Calculated properties

With r2SCAN's bands fitted to HSE06's (with spin-orbit coupling), we obtain for RuS2 (ruthenium disulphide) (Pnnm) (temperature: 600, bands: hse06, doping: 21) a band gap of the bands used, in HSE06 with spin-orbit coupling, negative for an overlap of 1.67 eV.
Calculations on pseudobrookite-type TiSc2O5 with r2SCAN meta-GGA yield a volume of 12.5 Å³/atom.
Calculations on Be2BPN4 (Pmn21) (temperature: 300) with Boltzmann equation in the hybrid HSE06 yield a mean lattice thermal conductivity in HSE06 at 300 K of 256.8 W/(m K), a lattice thermal conductivity in its worst direction at 300 K by the Boltzmann equation in HSE06 of 201.27 W/(m K), a ratio of the best direction's lattice thermal conductivity to the worst's at 300 K by the Boltzmann equation in HSE06 of 1.43, a mean width of the phonons, as a share of their frequency, at 300 K by the Boltzmann equation in HSE06 of 0.10 % and a share of the lattice thermal conductivity that is tunnelling between modes at 300 K by the Boltzmann equation in HSE06 of 0.09 %.
With r2SCAN meta-GGA, we obtain for Be2LiBO4 (Pc) an energy above competing phases of 41 meV/atom.
With r2SCAN meta-GGA, we obtain for LaCaSiI3 (P-3m1) a density of 4.44 g/cm³, an energy above competing phases of 12 meV/atom, a cohesive energy of 3.97 eV/atom and a states at Fermi level of 0.17 per eV per atom.
Calculations on VTiZnLiN4 (I-4) with r2SCAN meta-GGA yield a bulk modulus of 136 GPa.
Calculations on CoTaSi (F-43m) (temperature: 600, bands: hse06, carriers: holes, doping: 19) with AMSET without the carriers' screening of phonons (r2SCAN's bands fitted to HSE06's, with spin-orbit coupling) yield a Seebeck coefficient with 10¹⁹ holes per cm³ at 600 K by AMSET of 469 μV/K, a peak power factor with holes at 600 K by AMSET of 70.1 μW/(cm K²), a peak power factor with holes at 600 K by AMSET along the best axis of 70.1 μW/(cm K²), a ratio of the best axis's peak power factor with holes at 600 K by AMSET to the worst axis's at that doping of 1.0 and a peak figure of merit with holes at 600 K for an assumed lattice of 1.49.
With r2SCAN meta-GGA, we obtain for LuB4 (lutetium tetraboride) (P4/mbm) a magnetic moment of 0.00 μB/atom.
With r2SCAN meta-GGA, we obtain for Pd16B3 (C2/c) a magnetic moment of 0.00 μB/atom.
Calculations on SnBaTl2Se4 (P-421c) (temperature: 300) with r2SCAN+rVV10 yield a lattice thermal conductivity along c at 300 K by the Boltzmann equation in r2SCAN of 0.30 W/(m K).
Calculations on NiGeO3 (P21/c) (compare: mixture) with DFT (PBEsol) yield a band gap in PBEsol of 0.98 eV.
Calculations on Ga2IrLi4 (R-3m) with r2SCAN meta-GGA yield a density of 5.83 g/cm³, an energy above competing phases of 18 meV/atom, a cohesive energy of 3.11 eV/atom and a states at Fermi level of 0.35 per eV per atom.